Relaxed structures from a DFT study of Zr on Si's site at the 30° Shockley partial in Si (Fd-3m)

They can include metastable forms and reference structures, such as a clean host or a free molecule. Learned potentials proposed many of the starting structures, and made any amorphous part.

The defect in the dipole's cell (Si575Zr), relaxed in r2SCAN:
576
Lattice="20.5541 -18.8822 0.9265 19.5229 18.8822 -0.7957 0 0 15.3992" pbc="T T T"
Si 11.991 9.032 -0.318
Si 27.564 9.824 -0.259
Si 25.391 6.663 -0.161
Si 25.363 9.013 -0.18
Si 14.23 9.816 -0.202
Si 14.254 12.186 -0.181
Si 16.555 3.533 -0.081
Si 16.501 5.889 -0.149
Si 23.181 5.878 -0.117
Si 18.728 6.666 -0.119
Si 18.707 9.023 -0.137
Si 20.931 9.804 -0.131
Si 20.938 12.161 -0.105
Si 23.158 12.947 -0.13
Si 16.499 12.952 -0.116
Si 23.192 15.304 -0.066
Si 21.047 2.741 -0.032
Si 23.265 3.527 -0.043
Si 16.557 15.311 -0.044
Si 18.799 16.105 -0.019
Si 12.38 -0.412 0.139
Si 18.918 -0.397 0.084
Si 14.552 0.389 0.068
Si 21.124 0.387 0.068
Si 12.422 -2.78 0.264
Si 25.76 -2.743 0.257
Si 28.086 -6.661 0.403
Si 10.286 -6.037 0.434
Si 10.283 -3.728 0.434
Si 30.324 -3.447 0.444
Si 30.322 -5.837 0.502
Si 8.046 -6.727 0.557
Si 5.876 -2.773 0.671
Si 31.299 2.219 0.697
Si 32.585 -2.696 0.824
Si 5.951 -0.392 0.847
Si 3.786 0.408 0.938
Si 39.551 -0.409 1.065
Si 37.359 0.394 1.111
Si 4.062 2.763 1.158
Si 6.332 3.529 1.24
Si 32.808 -0.341 1.291
Si 33.146 3.535 1.327
Si 6.375 5.894 1.316
Si 33.09 5.898 1.467
Si 8.625 6.649 1.517
Si 28.709 6.726 1.648
Si 28.682 9.06 1.643
Si 10.874 9.844 1.579
Si 9.185 -0.625 1.715
Si 10.951 2.694 1.679
Si 13.136 5.88 1.68
Si 26.523 5.878 1.746
Si 15.355 9.034 1.737
Si 13.175 3.517 1.762
Si 19.848 5.879 1.814
Si 15.367 6.67 1.759
Si 22.066 6.66 1.806
Si 22.039 9.013 1.789
Si 17.589 9.809 1.784
Si 24.255 9.795 1.754
Si 24.254 12.144 1.776
Si 17.605 12.169 1.812
Si 19.835 12.952 1.829
Si 17.689 2.744 1.865
Si 24.419 2.749 1.885
Si 19.91 3.524 1.874
Si 26.649 3.525 1.87
Si 19.885 15.309 1.899
Si 22.111 16.105 1.882
Si 15.599 -0.4 2.042
Si 22.28 -0.399 1.982
Si 28.8 -0.417 1.982
Si 11.246 0.367 2.035
Si 17.804 0.391 2.006
Si 24.487 0.392 1.952
Si 17.952 -16.119 2.084
Si 20.181 -15.323 2.076
Si 20.234 -12.966 2.144
Si 20.178 -3.539 2.113
Si 15.725 -2.755 2.127
Si 22.397 -2.753 2.121
Si 15.795 -12.194 2.191
Si 22.465 -12.182 2.163
Si 15.805 -9.835 2.22
Si 22.481 -9.823 2.193
Si 18.025 -9.041 2.186
Si 24.714 -9.045 2.242
Si 18.008 -6.684 2.176
Si 24.703 -6.684 2.222
Si 13.569 -5.907 2.24
Si 20.227 -5.896 2.168
Si 13.527 -3.554 2.19
Si 26.894 -3.539 2.222
Si 11.38 -9.064 2.344
Si 26.934 -5.899 2.301
Si 9.169 -2.885 2.326
Si 29.119 -2.73 2.305
Si 30.844 0.6 2.325
Si 29.199 -9.85 2.402
Si 11.374 -6.727 2.369
Si 31.446 -6.654 2.464
Si 6.941 -5.957 2.501
Si 6.96 -3.619 2.545
Si 33.692 -5.889 2.66
Si 33.731 -3.518 2.734
Si 7.256 0.365 2.695
Si 36.007 -2.772 2.813
Si 2.716 -0.408 2.857
Si 0.525 0.397 2.909
Si 36.29 -0.419 3.033
Si 34.118 0.37 3.137
Si 7.477 2.706 3.148
Zr 30.718 3.338 3.172
Si 34.147 2.742 3.287
Si 31.959 6.663 3.41
Si 9.748 3.433 3.535
Si 9.752 5.825 3.476
Si 29.739 5.82 3.534
Si 11.991 9.032 3.532
Si 11.988 6.65 3.578
Si 14.228 9.82 3.649
Si 27.579 9.812 3.59
Si 14.322 2.736 3.728
Si 27.992 2.781 3.707
Si 16.496 5.885 3.7
Si 23.193 5.876 3.726
Si 18.724 6.664 3.729
Si 25.406 6.663 3.674
Si 18.706 9.022 3.711
Si 25.37 9.015 3.666
Si 20.931 9.805 3.716
Si 14.247 12.192 3.672
Si 20.944 12.163 3.742
Si 23.167 12.948 3.716
Si 16.492 12.956 3.739
Si 21.045 2.74 3.806
Si 16.549 3.526 3.768
Si 23.26 3.522 3.784
Si 16.542 15.316 3.815
Si 23.214 15.307 3.778
Si 18.784 16.106 3.837
Si 18.958 -0.398 3.921
Si 25.523 -0.407 3.923
Si 14.44 0.386 3.948
Si 21.164 0.386 3.903
Si 27.677 0.427 3.852
Si 21.272 -16.117 3.99
Si 16.846 -15.312 4.03
Si 23.515 -15.323 4.017
Si 19.054 -2.754 4.027
Si 12.227 -0.429 4.045
Si 16.9 -12.96 4.103
Si 23.572 -12.964 4.091
Si 19.126 -12.178 4.076
Si 19.136 -9.821 4.109
Si 21.362 -9.038 4.114
Si 14.684 -6.698 4.149
Si 21.345 -6.681 4.102
Si 16.895 -5.902 4.102
Si 23.571 -5.901 4.131
Si 16.846 -3.547 4.05
Si 23.525 -3.545 4.068
Si 12.415 -2.776 4.12
Si 25.745 -2.75 4.11
Si 25.815 -12.189 4.159
Si 12.487 -9.87 4.229
Si 25.84 -9.821 4.181
Si 14.695 -9.054 4.154
Si 28.081 -9.041 4.3
Si 28.087 -6.661 4.254
Si 10.243 -5.917 4.29
Si 10.225 -3.555 4.297
Si 30.334 -3.455 4.293
Si 8.044 -6.725 4.41
Si 30.325 -5.842 4.355
Si 5.917 -2.792 4.511
Si 6.131 -0.43 4.633
Si 32.607 -2.718 4.657
Si 3.923 0.391 4.742
Si 30.882 0.722 4.822
Si 32.929 -0.376 5.015
Si 39.489 -0.408 4.954
Si 37.294 0.394 5.018
Si 4.081 2.755 4.997
Si 6.345 3.519 5.074
Si 33.063 3.63 5.235
Si 6.383 5.887 5.157
Si 33.118 5.965 5.31
Si 8.63 6.646 5.362
Si 10.873 9.843 5.431
Si 10.925 2.68 5.543
Si 13.128 5.87 5.533
Si 28.706 6.673 5.478
Si 28.693 9.02 5.489
Si 13.162 3.502 5.615
Si 26.656 3.513 5.565
Si 26.511 5.866 5.592
Si 15.361 6.663 5.608
Si 22.068 6.659 5.646
Si 15.353 9.028 5.583
Si 22.038 9.012 5.636
Si 17.588 9.805 5.632
Si 24.254 9.792 5.598
Si 24.249 12.141 5.628
Si 28.937 -0.331 5.714
Si 17.692 2.745 5.709
Si 24.422 2.744 5.69
Si 30.85 2.882 5.666
Si 19.911 3.525 5.715
Si 19.85 5.879 5.658
Si 17.608 12.165 5.657
Si 19.839 12.951 5.674
Si 19.892 15.309 5.741
Si 22.12 16.106 5.721
Si 15.633 -0.403 5.845
Si 17.829 0.391 5.825
Si 24.446 0.39 5.839
Si 17.929 -16.119 5.937
Si 20.165 -15.32 5.921
Si 22.25 -0.401 5.86
Si 20.226 -12.963 5.996
Si 15.812 -12.154 6.043
Si 22.459 -12.175 6.014
Si 22.482 -9.815 6.043
Si 18.031 -9.028 6.038
Si 18.01 -6.675 6.03
Si 20.227 -5.893 6.02
Si 13.533 -3.562 6.037
Si 20.175 -3.537 5.965
Si 15.73 -2.758 5.967
Si 22.392 -2.754 5.972
Si 11.092 0.348 5.985
Si 15.813 -9.807 6.073
Si 24.718 -9.033 6.093
Si 24.714 -6.667 6.071
Si 13.572 -5.917 6.079
Si 26.95 -5.872 6.149
Si 26.921 -3.5 6.069
Si 29.161 -2.667 6.142
Si 11.383 -9.085 6.162
Si 11.377 -6.744 6.164
Si 29.2 -9.853 6.251
Si 31.442 -6.656 6.32
Si 9.143 -2.875 6.303
Si 6.934 -5.957 6.353
Si 6.942 -3.621 6.423
Si 33.685 -5.888 6.517
Si 33.72 -3.516 6.599
Si 7.094 0.394 6.647
Si 35.986 -2.763 6.673
Si 2.776 -0.406 6.653
Si 0.582 0.397 6.717
Si 36.134 -0.398 6.924
Si 9.144 -0.622 6.958
Si 33.915 0.414 7.034
Si 7.452 2.724 7.016
Si 34.117 2.77 7.139
Si 9.746 5.83 7.33
Si 32.019 6.717 7.273
Si 9.736 3.442 7.39
Si 29.808 5.945 7.409
Si 11.985 6.65 7.429
Si 11.992 9.031 7.381
Si 27.57 9.81 7.418
Si 16.502 5.889 7.548
Si 25.389 6.656 7.518
Si 25.366 9.007 7.509
Si 14.231 9.815 7.496
Si 14.254 12.184 7.517
Si 14.335 2.736 7.573
Si 21.046 2.74 7.645
Si 27.617 2.763 7.582
Si 16.556 3.532 7.614
Si 23.266 3.523 7.608
Si 29.777 3.604 7.567
Si 23.179 5.875 7.573
Si 18.728 6.665 7.576
Si 18.707 9.022 7.56
Si 20.931 9.803 7.564
Si 20.939 12.16 7.592
Si 23.158 12.946 7.566
Si 16.498 12.953 7.582
Si 23.193 15.303 7.631
Si 25.621 -0.396 7.747
Si 27.827 0.42 7.667
Si 16.554 15.313 7.654
Si 18.797 16.105 7.679
Si 21.276 -16.116 7.826
Si 12.381 -0.414 7.837
Si 18.916 -0.397 7.783
Si 14.553 0.388 7.766
Si 21.121 0.386 7.764
Si 16.829 -15.319 7.877
Si 23.521 -15.324 7.853
Si 23.576 -12.965 7.933
Si 19.121 -12.178 7.929
Si 16.841 -3.538 7.903
Si 23.53 -3.537 7.915
Si 19.049 -2.751 7.878
Si 16.896 -12.962 7.954
Si 25.82 -12.194 8.002
Si 19.138 -9.82 7.958
Si 25.842 -9.824 8.028
Si 14.702 -9.033 8.011
Si 21.364 -9.035 7.965
Si 14.68 -6.684 8.005
Si 21.351 -6.677 7.95
Si 16.891 -5.892 7.954
Si 23.578 -5.895 7.98
Si 12.422 -2.782 7.961
Si 25.755 -2.745 7.958
Si 12.489 -9.819 8.09
Si 28.081 -9.04 8.147
Si 28.086 -6.658 8.104
Si 10.288 -6.043 8.127
Si 10.284 -3.732 8.13
Si 30.326 -3.437 8.149
Si 8.049 -6.737 8.245
Si 30.32 -5.831 8.205
Si 5.876 -2.772 8.367
Si 32.594 -2.708 8.532
Si 5.954 -0.392 8.543
Si 3.79 0.409 8.633
Si 39.543 -0.408 8.759
Si 37.348 0.396 8.809
Si 4.066 2.764 8.85
Si 6.334 3.53 8.936
Si 32.806 -0.367 8.992
Si 6.375 5.894 9.015
Si 33.11 3.613 9.125
Si 33.129 5.95 9.175
Si 8.625 6.648 9.216
Si 28.681 6.751 9.326
Si 28.677 9.08 9.335
Si 10.874 9.843 9.278
Si 9.187 -0.627 9.413
Si 10.953 2.693 9.379
Si 30.915 2.88 9.429
Si 13.138 5.879 9.38
Si 26.496 5.901 9.445
Si 15.356 9.033 9.435
Si 24.256 9.792 9.445
Si 13.179 3.516 9.461
Si 26.526 3.549 9.512
Si 19.846 5.879 9.51
Si 15.369 6.67 9.458
Si 22.064 6.659 9.499
Si 22.04 9.012 9.485
Si 17.59 9.807 9.482
Si 24.254 12.142 9.471
Si 17.606 12.167 9.509
Si 19.836 12.95 9.526
Si 17.692 2.745 9.559
Si 24.337 2.745 9.564
Si 19.914 3.525 9.562
Si 19.887 15.307 9.596
Si 22.113 16.104 9.579
Si 15.6 -0.399 9.741
Si 22.269 -0.401 9.684
Si 28.822 -0.376 9.665
Si 11.247 0.366 9.734
Si 17.805 0.392 9.705
Si 24.471 0.392 9.653
Si 17.941 -16.116 9.776
Si 20.174 -15.321 9.764
Si 20.233 -12.964 9.841
Si 20.177 -3.536 9.812
Si 15.726 -2.753 9.826
Si 22.394 -2.754 9.82
Si 15.817 -12.157 9.898
Si 22.464 -12.18 9.861
Si 15.819 -9.808 9.924
Si 22.482 -9.821 9.892
Si 18.035 -9.026 9.887
Si 24.715 -9.041 9.941
Si 18.013 -6.674 9.876
Si 24.706 -6.679 9.921
Si 13.569 -5.904 9.939
Si 20.231 -5.891 9.867
Si 13.528 -3.552 9.889
Si 26.899 -3.526 9.923
Si 11.383 -9.062 10.045
Si 26.937 -5.89 10.002
Si 9.17 -2.888 10.022
Si 29.123 -2.703 10.007
Si 30.88 0.615 9.998
Si 29.199 -9.851 10.101
Si 11.374 -6.725 10.067
Si 31.447 -6.655 10.163
Si 6.942 -5.96 10.191
Si 6.961 -3.621 10.239
Si 33.696 -5.899 10.361
Si 33.74 -3.534 10.439
Si 7.257 0.363 10.393
Si 36.01 -2.774 10.514
Si 2.72 -0.409 10.55
Si 0.531 0.397 10.598
Si 36.286 -0.42 10.732
Si 34.122 0.385 10.835
Si 7.476 2.705 10.846
Si 34.194 2.766 11.001
Si 32.024 6.722 11.12
Si 9.748 3.432 11.233
Si 9.753 5.824 11.175
Si 29.78 6.049 11.248
Si 11.992 9.031 11.231
Si 29.78 3.747 11.259
Si 11.988 6.649 11.277
Si 14.23 9.817 11.35
Si 27.571 9.828 11.286
Si 14.327 2.737 11.428
Si 27.654 2.773 11.426
Si 16.498 5.885 11.4
Si 23.179 5.883 11.427
Si 18.726 6.663 11.429
Si 25.388 6.677 11.379
Si 18.708 9.021 11.41
Si 25.364 9.026 11.366
Si 20.933 9.803 11.414
Si 14.25 12.188 11.374
Si 20.945 12.161 11.44
Si 23.168 12.946 11.414
Si 16.495 12.951 11.437
Si 21.025 2.742 11.507
Si 16.556 3.527 11.468
Si 23.229 3.53 11.487
Si 16.549 15.309 11.512
Si 23.215 15.305 11.476
Si 18.79 16.102 11.535
Si 18.957 -0.395 11.623
Si 25.523 -0.396 11.624
Si 14.441 0.387 11.648
Si 21.162 0.389 11.607
Si 27.695 0.405 11.561
Si 21.283 -16.118 11.673
Si 16.88 -15.314 11.735
Si 23.522 -15.322 11.707
Si 19.057 -2.749 11.727
Si 12.228 -0.428 11.745
Si 16.915 -12.958 11.803
Si 23.573 -12.963 11.788
Si 19.135 -12.173 11.777
Si 19.143 -9.816 11.809
Si 21.367 -9.034 11.814
Si 21.348 -6.677 11.801
Si 16.902 -5.891 11.802
Si 23.574 -5.898 11.831
Si 16.849 -3.539 11.751
Si 23.524 -3.541 11.767
Si 12.416 -2.774 11.821
Si 25.743 -2.744 11.81
Si 25.816 -12.188 11.857
Si 12.507 -9.83 11.94
Si 25.841 -9.82 11.88
Si 14.711 -9.027 11.859
Si 14.692 -6.678 11.852
Si 28.082 -9.04 11.998
Si 28.09 -6.659 11.952
Si 10.243 -5.914 11.99
Si 10.225 -3.554 11.997
Si 30.341 -3.449 11.992
Si 8.04 -6.713 12.106
Si 30.328 -5.838 12.051
Si 5.918 -2.795 12.208
Si 6.131 -0.432 12.332
Si 32.622 -2.72 12.357
Si 3.922 0.389 12.439
Si 30.927 0.64 12.456
Si 39.505 -0.413 12.644
Si 32.979 -0.388 12.739
Si 37.318 0.39 12.704
Si 4.078 2.754 12.695
Si 6.343 3.518 12.772
Si 33.119 3.614 12.95
Si 6.383 5.887 12.856
Si 33.14 5.949 13.016
Si 30.898 2.907 13.087
Si 8.63 6.645 13.061
Si 10.874 9.842 13.128
Si 10.925 2.681 13.243
Si 13.128 5.87 13.233
Si 28.683 6.744 13.205
Si 28.679 9.075 13.202
Si 13.163 3.502 13.315
Si 26.496 5.9 13.3
Si 15.362 6.662 13.309
Si 15.355 9.027 13.285
Si 22.037 9.014 13.339
Si 17.59 9.804 13.332
Si 24.252 9.795 13.305
Si 24.248 12.143 13.33
Si 28.989 -0.352 13.413
Si 17.694 2.746 13.415
Si 24.348 2.747 13.418
Si 19.914 3.527 13.428
Si 26.543 3.547 13.352
Si 19.848 5.88 13.362
Si 22.065 6.661 13.354
Si 17.61 12.163 13.358
Si 19.841 12.949 13.374
Si 19.894 15.307 13.441
Si 22.123 16.104 13.421
Si 15.633 -0.4 13.547
Si 17.83 0.393 13.527
Si 24.449 0.393 13.547
Si 17.991 -16.126 13.617
Si 20.205 -15.32 13.613
Si 22.252 -0.401 13.563
Si 20.235 -12.962 13.695
Si 15.825 -12.154 13.741
Si 22.464 -12.174 13.714
Si 22.485 -9.814 13.743
Si 18.037 -9.025 13.739
Si 18.013 -6.673 13.73
Si 20.229 -5.891 13.72
Si 13.534 -3.556 13.739
Si 20.175 -3.536 13.665
Si 15.731 -2.754 13.669
Si 22.391 -2.754 13.674
Si 11.09 0.348 13.685
Si 15.821 -9.806 13.773
Si 24.719 -9.034 13.793
Si 24.713 -6.67 13.771
Si 13.575 -5.909 13.782
Si 26.947 -5.878 13.847
Si 26.916 -3.51 13.767
Si 29.15 -2.686 13.839
Si 29.2 -9.854 13.949
Si 11.384 -9.068 13.87
Si 11.378 -6.731 13.87
Si 31.444 -6.656 14.016
Si 9.143 -2.874 14.003
Si 6.933 -5.956 14.057
Si 6.941 -3.62 14.124
Si 33.687 -5.888 14.219
Si 33.726 -3.515 14.301
Si 7.09 0.392 14.347
Si 35.998 -2.77 14.37
Si 2.778 -0.407 14.353
Si 0.584 0.395 14.416
Si 36.178 -0.41 14.613
Si 9.141 -0.621 14.658
Si 33.976 0.405 14.746
Si 7.447 2.723 14.717
Si 34.245 2.756 14.797
Si 9.745 5.83 15.029
Si 32.024 6.719 14.959
Si 9.733 3.442 15.09
Si 29.791 3.637 15.064
Si 29.811 5.976 15.101
Si 11.984 6.651 15.128
Si 14.335 2.737 15.275
Si 27.65 2.772 15.28
Si 25.65 -0.389 15.446
Si 27.87 0.424 15.358
Si 21.284 -16.119 15.533
Si 16.92 -15.318 15.551
Si 23.526 -15.326 15.557
Si 16.911 -12.965 15.648
Si 23.578 -12.966 15.634
Si 19.13 -12.172 15.629
Si 16.842 -3.537 15.603
Si 23.533 -3.534 15.615
Si 19.05 -2.75 15.579
Si 25.821 -12.195 15.702
Si 19.144 -9.817 15.658
Si 25.842 -9.826 15.728
Si 14.705 -9.033 15.708
Si 21.368 -9.032 15.665
Si 14.682 -6.683 15.705
Si 21.353 -6.674 15.651
Si 16.892 -5.892 15.654
Si 23.58 -5.893 15.68
Si 12.493 -9.817 15.792
Si 28.081 -9.042 15.846
